Crystal	Space group	Case	Functional	Remark	Result
Rh2CdPbGe2	Cm, #8	-	SevenNet-0 (machine-learned potential)	-	enthalpy of formation -0.2 eV/atom
scheelite-type zirconium orthogermanate	-	(001) slab, 10.5 Å thin film	HSE06@PBE	-	CBM depth below vacuum 2.9 eV
MgZnO2	Cmmm	-	DFT (PBEsol)	-	enthalpy of formation -2.1 eV/atom
Sn4S3Se5	P1, #1	bismuth at the tin position (site 3 of 4), on 1 of 8 sublattice sites	rev-vdW-DF2	-	substitutional energy 0.9 eV
Rb2Sn4Cl5Br5	Cm, #8	-	DFT (PBE)	doubtful	hole effective mass (harmonic mean over directions) 2.429 m_e
TiTaRe2	Fm-3m, #225	(110) slab, 4.5 Å thin film	DFT (r2SCAN)	-	electron work function 4.6 eV
Ga2AlP3	P3m1	-	r²SCAN+D3(BJ)	-	calculated largest energy gap near the Fermi level 1.897 eV; calculated electronic gap between occupied and empty levels 1.897 eV
TiAg3	Pm-3m, #221	-	EAM (force field)	-	cell volume per atom 17 A^3/atom
Li2NbBiO6	R-3, #148	(11-20) slab, 7.8 Å thin film	vdW-DF-cx	-	CBM depth below vacuum 6.0 eV
Cu2Sb-type MnAlGe	P4/nmm	(100) surface, 7.7 Å film	DFT (LDA)	-	near-Fermi-level density of states (DOS, window half-width ≈ 0.2 eV) 0.632 states/eV per atom; spin polarisation of the electronic states near the Fermi level -10.37 %; max. atomic spin moment m_s 3.055 Bohr magnetons
Nb3C2I	P-3m1	neutral B interstitial, 24-atom cell, from the pure elements	DFT (PBEsol)	-	formation enthalpy 2.0 eV
Hf3Se5S	P31m, #157	-	rev-vdW-DF2	-	K_0 38 GPa
Mg4Se3Te	Cm, #8	(010) slab, 4.3 Å thin film	DFT (LDA)	-	calculated minimum vertical band gap 3.073 eV
MoNi	-	(001) film, thickness ≈ 11 Å, indexed as {001} in the underlying tetragonal cell, Mn substituted for the outermost Mo	WC	-	near-Fermi-level density of states (DOS, window half-width ≈ 0.2 eV) 1.177 states/eV per atom; spin polarisation of the electronic states near the Fermi level -11.54 %; max. atomic spin moment m_s 3.848 Bohr magnetons
LiMoC2	R-3m	(11-20) surface, 4.6 Å film	DFT (LDA)	-	near-Fermi-level density of states (DOS, window half-width ≈ 0.2 eV) 0.488 states/eV per atom
YAuCu4	F-43m, #216	-	revPBE	-	near-Fermi-level density of states (DOS, window half-width ≈ 0.4 eV) 0.494 states/eV per atom
VSn4S10	C2/m, #12	-	DFT (r2SCAN)	-	max. atomic spin moment m_s 1.042 Bohr magnetons
TaV4Mo	F-43m, #216	neutral tantalum vacancy, simulation box of 24 atoms	DFT (PBEsol)	-	near-Fermi-level density of states (DOS, window half-width ≈ 0.4 eV) 1.085 states/eV per atom
CoNiSi4	R-3m	Ge substituting for Si (10-fold site), 1 in 16	PET-OMat-S (machine-learned potential)	-	substitutional energy 0.6 eV
Mg2ZnO3	Cc, #9	neutral oxygen vacancy (site 3 of 3), 36-atom supercell, referenced to the pure elements	DFT (PBEsol)	-	formation enthalpy 4.9 eV
GaB3As4	P-43m, #215	-	DFT (PBE)	-	calculated energy gap 0.5 eV
SnSi4C5	Cm	N substituting for C (site 5 of 5), 1 in 15	DFT (LDA)	-	cell length a 10.44 Å; b lattice parameter 3.143 Å; lattice parameter c 7.727 Å; mean dopant-site bond length (CN = 3) 1.886 Å; change in average atomic volume -0.634 %
NiPt	P-6m2, #187	(11-20) slab, 5.4 Å thin film	DFT (r2SCAN)	doubtful: it includes the strain energy of another functional's geometry	surface energy 2.0 J m⁻²
SnSi2C3	Imm2	sheet, 1 layer	DFT (LDA)	doubtful	electron work function 5.1 eV
CsICl2	R-3m	(11-20) surface, 9.0 Å film	HSE06@PBE	-	CBM depth below vacuum 3.2 eV
Ti4Ni4PtGeSi2	Pm, #6	-	PET-OMat-S (machine-learned potential)	-	cell volume per atom 14 A^3/atom
GeSc2SeTe3	Imm2, #44	(010) slab, 8.8 Å thin film	DFT (PBE)	-	CBM depth below vacuum 4.1 eV
PdAuAg6	P4/mmm	neutral Pd-on-Au antisite, 32-atom cell, from the pure elements	DFT (PBEsol)	-	formation enthalpy 0.0 eV
TiVO4	Cmmm, #65	(100) slab, 12.9 Å thin film	DFT (PBEsol)	-	mean distance to the closest neighbouring atom 1.835 Å; film thickness t from the outermost nuclear positions 12.56 Å; separation of the closest pair of atoms 1.739 Å
In4AlP3As2	R3m	(11-20) surface, 8.4 Å film	hybrid DFT (HSE06)	-	CBM depth below vacuum 3.7 eV
hcp palladium	-	(10-10) slab, 19.2 Å thin film	DFT (r2SCAN)	-	near-Fermi-level density of states (DOS, window half-width ≈ 0.2 eV) 1.977 states/eV per atom
W2TiSnS8	C2/m	-	DFT (LDA)	doubtful: it includes the strain energy of another functional's geometry	enthalpy of mixing ΔH_mix from the Imma end members WSnS4 and WTiS4 -9.682 meV/atom